{"formula": "Ge2 Ni3 Si1 Ti3", "sg": "No. 44", "xc": "SevenNet-l3i5 (machine-learned potential)", "compression modulus [GPa]": 175}
{"formula": "N2 Y3", "sg": "No. 166", "xc": "MACE-MPA-0 (machine-learned potential)", "remark": "doubtful: the cell is unstable against strain in DFT", "compression modulus [GPa]": 79}